Ir5MgSc4 (P4/mmm) | DFT-r2SCAN | Sc 3d PDOS at EF (states/eV/Sc atom): 0.16 | Ir 5d PDOS at EF (states/eV/Ir atom): 0.16
Au5RhY6 (Immm) | DFT-r2SCAN | Y 4d PDOS at EF (states/eV/Y atom): 0.68 | Rh 4d PDOS at EF (states/eV/Rh atom): 0.40 | Au 5d PDOS at EF (states/eV/Au atom): 0.095
Ca2InSbAs (P21/m) | r2SCAN+rVV10 | Ca 3d PDOS at EF (states/eV/Ca atom): 0.093 | In 5s PDOS at EF (states/eV/In atom): 0.067 | In 5p PDOS at EF (states/eV/In atom): 0.17 | Sb 5s PDOS at EF (states/eV/Sb atom): 0.031 | Sb 5p PDOS at EF (states/eV/Sb atom): 0.26 | As 4s PDOS at EF (states/eV/As atom): 0.002
ZnHfSc2N (P4/mmm) | DFT-r2SCAN | Sc 3d PDOS at EF (states/eV/Sc atom): 0.52 | Hf 5d PDOS at EF (states/eV/Hf atom): 0.67 | Zn 3d PDOS at EF (states/eV/Zn atom): 0.017 | N 2p PDOS at EF (states/eV/N atom): 0.032
ZnPd8Ca3 (R3m) | DFT-r2SCAN | Ca 3d PDOS at EF (states/eV/Ca atom): 0.28 | Pd 4d PDOS at EF (states/eV/Pd atom): 0.57 | Zn 3d PDOS at EF (states/eV/Zn atom): 0.004
YMgPd4Al2 (R-3m) | DFT-r2SCAN | Y 4d PDOS at EF (states/eV/Y atom): 0.82 | Pd 4d PDOS at EF (states/eV/Pd atom): 0.18 | Al 3p PDOS at EF (states/eV/Al atom): 0.48
Y3Ru2Ge3 (Cmcm) | DFT-r2SCAN | Y 4d PDOS at EF (states/eV/Y atom): 0.41 | Ru 4d PDOS at EF (states/eV/Ru atom): 0.51 | Ge 4s PDOS at EF (states/eV/Ge atom): 0.019 | Ge 4p PDOS at EF (states/eV/Ge atom): 0.18
Ac4AgO7 (C2/m) | DFT-r2SCAN | Ag 4d PDOS at EF (states/eV/Ag atom): 0.21 | Ac 6d PDOS at EF (states/eV/Ac atom): 0.004 | Ac 5f PDOS at EF (states/eV/Ac atom): 0.002 | O 2p PDOS at EF (states/eV/O atom): 0.051
Ni2USiC (Cmcm) | DFT-r2SCAN | U 6d PDOS at EF (states/eV/U atom): 0.66 | U 5f PDOS at EF (states/eV/U atom): 1.52 | Ni 3d PDOS at EF (states/eV/Ni atom): 0.45 | Si 3p PDOS at EF (states/eV/Si atom): 0.23 | C 2p PDOS at EF (states/eV/C atom): 0.20
ordered In0.5Ga0.5Sn2 (Immm) | DFT-r2SCAN | In 5s PDOS at EF (states/eV/In atom): 0.12 | In 5p PDOS at EF (states/eV/In atom): 0.25 | Ga 4s PDOS at EF (states/eV/Ga atom): 0.091 | Ga 4p PDOS at EF (states/eV/Ga atom): 0.31 | Sn 5s PDOS at EF (states/eV/Sn atom): 0.076 | Sn 5p PDOS at EF (states/eV/Sn atom): 0.36
BaCoN3 (Cmcm) | DFT-r2SCAN | Ba 5d PDOS at EF (states/eV/Ba atom): 0.055 | Co 3d PDOS at EF (states/eV/Co atom): 0.35 | N 2p PDOS at EF (states/eV/N atom): 0.16
InTaZr2 (P4/mmm) | DFT-r2SCAN | Zr 4d PDOS at EF (states/eV/Zr atom): 0.75 | Ta 5d PDOS at EF (states/eV/Ta atom): 1.34 | In 5s PDOS at EF (states/eV/In atom): 0.017 | In 5p PDOS at EF (states/eV/In atom): 0.47